When the Nb + Cd system (two neutral atoms in free space) (most stable electronic state found, E = 0 for the dissociated atoms) is calculated with scalar-relativistic r2SCAN (remark: not checked against measurements), the interatomic potential at 2.2 Å is 1.319 eV, the interatomic potential at 2.4 Å is 0.197 eV, the interatomic potential at 2.6 Å is -0.282 eV and the interatomic potential at 2.8 Å is -0.457 eV.
When an O vacancy occupied by a single H atom in amorphous In-Ga-Zn-O (In:Ga:Zn = 3:1:1) (mean over 3 sites with 3 In around the site, Fermi level at the conduction band minimum, against ½O2 and ½H2) is calculated with HSE06 hybrid DFT (remark: a learned potential made the glass; not checked against measurements), the formation energy at charge +1 is 2.76 eV.
We ran rev-vdW-DF2 on dissociation of adsorbed CH into adsorbed C and H atoms on the Al/Sc-terminated Al$_{3}$Sc(111) surface and found that its length of the breaking C-H bond in the transition state is 1.66 angstrom, its imaginary frequency of the transition state (magnitude, rigid slab) is 1221 cm-1, its net atomic Bader charges summed over the adsorbate in the transition state is -2.68 e and its ZPE correction to the forward barrier is -0.15 eV.
We ran CCSD(T) with measured sublimation enthalpies on the reaction 1/2 [RhCl(CO)2]2(g) + 1/4 Si2H6(g) → Rh(s) + 1/2 SiCl2(g) + 2 CO(g) + 3/4 H2(g) and found that its ΔH_298K for the reaction is 0.82 eV.
We ran HSE06//r2SCAN+rVV10 on the removal of one surface atom as InBr3(g) on initially bare (110)-oriented InP after a surface uptake of 4.1 × 10¹⁴ HBr/cm² (surface area of 1.47 nm² per cell) (remark: not checked against measurements; an upper bound) and found that its energy cost of removal at the easiest site found, with any ligands abstracted from the surface is 3.51 eV.
When the F + W system (two neutral atoms in free space) (most stable electronic state found, E = 0 for the dissociated atoms) is calculated with scalar-relativistic ωB97M-V (remark: not checked against measurements; lacks spin-orbit coupling, which matters here), the interatomic potential at 1.4 Å is 1.447 eV, the interatomic potential at 1.5 Å is -2.006 eV and the interatomic potential at 1.6 Å is -3.928 eV.
When the reaction O-H* + Mo(NtBu)2(NMe2)2 → O-Mo(NtBu)2(NMe2)* + HNMe2 (Mo(NtBu)2(NMe2)2 = bis(tert-butylimido)bis(dimethylamido)molybdenum) on amorphous SiO$_{2}$ with 4.1×10¹⁴ OH/cm² (1.45 nm² supercell, gas pressure 10 Pa) is calculated with transition-state theory on optB88-vdW//r2SCAN+rVV10 (remark: r2SCAN+rVV10 missed its lab check on sticking probabilities; an upper limit; no saddle was found; one patch of a glass that a learned potential made; the slab has a lower form), the log10 of the net rate per site in s⁻¹ at 150 °C, ignoring competing reactions is 4.2, the log10 of the net rate per site in s⁻¹ at 250 °C, ignoring competing reactions is 4.1, the log10 of the net rate per site in s⁻¹ at 350 °C, ignoring competing reactions is 4.1 and the log10 of the net rate per site in s⁻¹ at 450 °C, ignoring competing reactions is 4.0.
When NBN* → BN* + N* on Mo(110) is calculated with r2SCAN+rVV10//rev-vdW-DF2 (remark: not checked against measurements), the energy change of the surface reaction, each species adsorbed on its own is -0.27 eV.
When wurtzite AlN with Lu on 33.3% of the cation sites ((0001) film at +1% biaxial strain, one quasi-random Al32Lu16N48 cell, uniform polarization reversal through the layered hexagonal structure) is calculated with DFT-LDA (remark: not checked against measurements), the energy barrier for polarization reversal is 220.9 meV per formula unit, the energy of the switched state relative to the initial state, with the dopant sites unchanged is 1.7 meV per formula unit and the ferroelectric polarization P$_{s}$ along c, half of the total reversal 2P_s is 102.6 μC cm⁻².
We ran RPBE//rev-vdW-DF2 on Nb$_{4}$O$_{5}$ in P4$_{2}$/nmc (remark: not checked against measurements; open d shells are described poorly without a U) and found that its E$_{form}$ is -1.97 eV per atom.
When the aqueous oxidation of the Si-Si bond of Si(SiH3)(PH2)(OH)-SiH3 (a cluster model of silicon with phosphorus) by peracetic acid (3 further explicit waters, etchant at 1 mol/L, multistep oxidation) is calculated with ωB97M-V/SMD//B3LYP-D4 (remark: this method missed its lab check), the reactant complex (RC) electronic energy relative to infinitely separated reactants is -35.6 kJ/mol, the E$_{elec}$ rel. to isolated reactants (TS1, Si-O formation/H transfer) is 21.8 kJ/mol, the adduct-intermediate electronic energy measured from the reactants at infinite separation is 3.3 kJ/mol, the electronic energy of the second transition state relative to the separated reactants (Si-O forms, Si-Si breaks and O-O breaks) is 23.2 kJ/mol and the E$_{elec}$(PC) rel. to isolated reactants is -579.7 kJ/mol.
We ran LAK ΔSCF on r2SCAN geometries on a metal with a share of the trapped electrons at an O vacancy holding one H (charge -1; with two electrons trapped on metals) in In-Zn-O in the amorphous phase (In:Zn at. ratio 1:5) (remark: not checked against measurements; a learned potential made the glass; without the cell's charged background, about 0.2 eV higher per unit of positive charge; most sites may ionize in a larger cell; most sites are probably less stable than at charge +1) and found that its average Zn 2p chemical shift at 6 zinc sites from the mean zinc binding energy in the defect-free film is 0.16 eV, its minimum Zn 2p core-level binding-energy shift over 6 Zn sites (relative to the Zn mean in the defect-free film) is -0.24 eV and its Zn 2p binding energy minus its mean over Zn atoms in the defect-free film, highest of 6 sites where the atom in question is Zn is 0.56 eV.
We ran r2SCAN+rVV10//rev-vdW-DF2 on the elementary step MoOI$_{3}$* + * → MoI$_{3}$* + O* on tetragonal MoSi$_{2}$(112) with Si termination (remark: this method puts whole depositions too far uphill) and found that its energy change of the surface reaction, each species adsorbed on its own is -0.79 eV.
When the reaction O-H* + InMe3 → O-InMe2* + CH4 (first ligand exchange) on hydroxylated MgO(111), with 13.1 bridging OH per nm² (in-plane supercell area of 0.91 nm²) is calculated with r2SCAN+rVV10 (remark: this method missed its lab check on barriers), the energy barrier relative to the adsorbed reactants is 0.82 eV, the E$_{TS}$ relative to the separated reactants is -0.34 eV, the back-reaction barrier from the surface-bound products is 1.30 eV and the maximum rise in energy from any state to a later one on the full reaction and desorption profile is 0.82 eV.
We ran GGA-PBEsol on silicon-on-calcium-site plus calcium monovacancy pair in CaSi in Cmcm (remark: the same calculation in r2SCAN missed its lab check on diffusion in compounds; a lower path may exist) and found that its migration barrier along the a axis is 0.87 eV, its activation energy for diffusion along a (formation + migration), stoichiometric crystal at 300 °C is 4.24 eV, its E$_{m}$ along b is 0.87 eV, its activation energy for diffusion along b (formation + migration), stoichiometric crystal at 300 °C is 4.24 eV, its activation energy for migration along [001] is 0.70 eV and its c-axis diffusion activation energy Q, E$_{f}$ + E$_{m}$, stoichiometric composition at 300 °C is 4.06 eV.
When a C atom (in CH3; bonded to 3 H, and to 3 Ru of the surface) of reacted Pt(MeCp)Me3 (split into C2H6Pt (on Ru), C6H7 (on Ru) and CH3 (on Ru)) on bare Ru(0001) slab (coverage 0.99 × 10¹⁴ cm⁻²) is calculated with r2SCAN ΔSCF on r2SCAN+rVV10 geometries (remark: not checked against measurements; other products may be lower), the C 1s core-level shift (CLS) referenced to C bonded to 3 H and Pt in a free MeCpPtMe3 molecule, with the adsorbate-free substrate's work function added is -0.06 eV, the initial-state part of the C 1s shift (relative to C bonded to 3 H and Pt in gaseous Pt(MeCp)Me3, after adding the adsorbate-free surface's work function) is 2.41 eV and the final-state (screening) part of the C 1s shift (relative to C bonded to 3 H and Pt in gaseous Pt(MeCp)Me3, after adding the adsorbate-free surface's work function) is -2.47 eV.
When the band of the wag of CH2 bonded to C and N (mixed with the umbrella of CH3 bonded to C; 2 modes per cell) at the reacting site after the step N-H* + Hf(NEtMe)4 → N-Hf(NEtMe)3* + HNEtMe on β-Si$_{3}$N$_{4}$(0001) covered with NH$_{2}$ (6.0 nm⁻²) and NH (6.0 nm⁻²) (in-plane cell area of 1.5 nm²) is calculated with r2SCAN+rVV10 (remark: such values missed their lab check in r2SCAN+rVV10; the product may have lower forms), the intensity-weighted ⟨ν̃_harm⟩ is 1384 cm-1.
When the dissociation step *SiI$_{2}$CH$_{3}$ → *CH$_{3}$ + *SiI$_{2}$ on the (111) facet of Cu is calculated with rev-vdW-DF2 (remark: not checked against measurements), the energy change of the surface reaction, each species adsorbed on its own is 0.10 eV.
We ran RPBE on intergranular self-diffusion in fcc iridium along the (114)[1$\bar{1}$0] symmetric tilt boundary (Σ = 9) (remark: the same calculation in r2SCAN missed its lab check) and found that its vacancy formation energy of Ir is 1.12 eV and its Ir self-interstitial formation energy is 2.14 eV.
When the first transition state in the aqueous cleavage of the Si-N bond of Si(NH2)3-NHSiF3 (a cluster model of silicon nitride) by HF with H3O⁺ (3 further explicit waters, etchant at 1 mol/L, its parts already together, associative path; at this point: Si-O forms and H transfer) is calculated with ωB97M-V/SMD//B3LYP-D4, the Wiberg bond index of the Si–N bond to the leaving group is 0.72, the central Si atomic charge (IAO) is 1.77 e, the leaving N atom charge (IAO) is -1.22 e and the Wiberg bond order of the Si–O bond being formed is 0.15.
We ran HSE06 hybrid DFT on a vacant As lattice site in zinc-blende InAs in F$\bar{4}$3m (in the q = +1 charge state) (remark: a lower structure may have been missed; this charge state may not be the stable one) and found that its radial distance r from the vacancy site to each of the 2 nearest In atoms is 2.19 angstrom and its vacancy–In distance (3rd to 4th nearest In atoms) is 3.14 angstrom.
We ran r2SCAN meta-GGA on a •C≡Si3 center with F added close to the SiO$_{2}$/4H-SiC{0001} interface (depth 0.9 Å in the 4H-SiC, SiO$_{2}$ on C-face (000$\bar{1}$), interface 2) (remark: one site in one model; the site was built around H, so may be tight; a lower structure may be missing; not checked against measurements) and found that its binding energy (positive if bound) relative to interstitial F 7.3 Å into the 4H-SiC (Fermi level at the VBM of 4H-SiC) is 3.61 eV, its binding energy (positive if bound) relative to interstitial F 7.3 Å into the 4H-SiC (Fermi level at mid-gap of 4H-SiC) is 3.69 eV and its binding energy (positive if bound) relative to interstitial F 7.3 Å into the 4H-SiC (Fermi level at the CBM of 4H-SiC) is 1.26 eV.
We ran r2SCAN-D4/SMD//B3LYP-D4 on the aqueous cleavage of the Si-O bond of Si(OSiH3)2(OH)-OSiH3 (a cluster model of SiO2) by water (3 further explicit waters, in pure water, associative path) (remark: this method missed its lab check) and found that its Gibbs energy of activation at 25 °C taken as the largest increase from the reactants or any preceding minimum is 72.4 kJ/mol and its log10 k (Eyring, per bond, k in s⁻¹, 25 °C, pure water) is 0.1.
We ran r2SCAN ΔSCF on r2SCAN+rVV10 geometries on an F atom (in ClF2; bonded to Cl, and to In of the surface) of reacted ClF3 (split into ClF2 (on In and O) and F (on Zn)) on bare non-crystalline InGaZnO$_{4}$ (coverage 0.86 × 10¹⁴ cm⁻²) (remark: its lab check passed, but had no case like this; one small patch, and a learned potential made the glass; other products may be lower; less sure, as electrons probably drifted into a level that the hole pulls down) and found that its F 1s binding energy (referenced to the vacuum level of the adsorbate-free surface, calibrated to one measured line) is 690.92 eV.
When the gas-phase dissociative ionization e⁻ + ZnF(acac) → ZnF⁺ + acac + 2 e⁻ (acac: acetylacetonato) is calculated with B2GP-PLYP-D3(BJ)//ωB97X-D3(BJ) (remark: not checked against measurements), the thermochemical onset at 0 K is 13.62 eV.
When a surface O atom (bonded to 2 Hf, and to Si of the adsorbate; 0.5 Å below the adsorbate-free surface's top heavy atom) beside reacted Si2Cl6 (split into Cl5Si2 (on Hf and O) and Cl (on Hf)) on hydroxylated monoclinic HfO2(-111), with 2.3 terminal OH and 2.3 bridging OH per nm² (coverage 0.76 per nm²) is calculated with r2SCAN on r2SCAN+rVV10 geometries (remark: other products may be lower), the atoms-in-molecules (AIM) charge on O in the ground state is -1.50 e and the Q$_{Bader}$ of O (final state, incl. core-hole charge) is -0.89 e.
We ran r2SCAN meta-GGA on an O atom (bonded to 2 In and 1 Ga; 3.32 Å from the defect) at an O vacancy holding one H (charge -1; as H on metal; the missing O was bonded to 3 In and 1 Ga; nearest metals Ga at 2.0 Å, In at 2.3 Å, In at 2.3 Å, In at 2.8 Å and Zn at 3.5 Å) in amorphous In-Ga-Zn-O (In:Ga:Zn = 3:2:1) (remark: such values missed their lab check; a learned potential made the glass; it may ionize in a larger cell; metals trap two of the electrons, and in HSE06 such forms are almost never as stable as charge +1; includes a lasting rearrangement of the glass) and found that its electric quadrupole coupling constant C_Q of the O-17 nucleus is 5.75 MHz and its η (EFG) is 0.35.
When an O atom (bonded to 2 Ga and 1 Zn; 2.99 Å from the defect) at an O vacancy (charge 0; the missing O was bonded to 1 In and 2 Ga; nearest metals Ga at 1.5 Å, Ga at 1.6 Å, In at 2.3 Å, Zn at 3.1 Å and Ga at 3.4 Å) in amorphous In-Ga-Zn-O (In:Ga:Zn = 1:1:2) is calculated with HSE06 on r2SCAN geometries (remark: such values missed their lab check; a learned potential made the glass), the electric quadrupole coupling constant C_Q of the O-17 nucleus is -4.88 MHz.
We ran HSE06 (relaxed in HSE06) on O vacancy in amorphous Ga–Zn–O with a cation ratio Ga:Zn of 1:1 (remark: a learned potential made the glass; not checked against measurements) and found that its σ$_{sites}$ of the minimum single-hop vacancy hopping barrier, q = +2 is 0.38 eV.
We ran r2SCAN+rVV10 on the band of the antisymmetric stretch of H bonded to two Si (one mode per cell) at the reacting site after the step Si2H6(g) → Si2H5* + H* (at the two atoms of one dimer (bare Si and bare Ge)) on adsorbate-free Si(001)-(2x1) (in-plane cell area of 2.4 nm²) (remark: not checked against measurements; this method's intensities are noisy on Si and Ge, and weak ones by twofold or more; the product may have lower forms) and found that its I$_{IR}$ per cell (E ⊥ surface) is 110 km/mol.
We ran HSE06 on r2SCAN geometries on an O atom (neighbours Ga at 1.86 Å (which has 4 O), Ga at 1.87 Å (4 O), Zn at 1.97 Å (4 O); 2.23 Å from the defect) at an O vacancy (charge +2; the missing O was bonded to 2 Ga and 1 Zn; nearest metals Ga at 2.0 Å, Zn at 2.4 Å, Ga at 2.9 Å, Ga at 3.0 Å and Ga at 3.1 Å) in Ga-Zn-O in the amorphous phase (Ga:Zn at. ratio 5:1) (remark: such values missed their lab check; a learned potential made the glass; includes a lasting rearrangement of the glass) and found that its electric quadrupole coupling constant C_Q of the O-17 nucleus is 6.22 MHz and its η (EFG) is 0.19.
We ran scalar-relativistic r2SCAN on an isolated pair of neutral Kr and Zr atoms (lowest electronic state found, spin-unrestricted) and found that its expectation value of S² at a separation of 2.2 Å is 6.00, its expectation value of S² at a separation of 2.4 Å is 6.00, its expectation value of S² at a separation of 2.6 Å is 6.00, its expectation value of S² at a separation of 2.8 Å is 6.00 and its expectation value of S² at a separation of 3 Å is 6.00.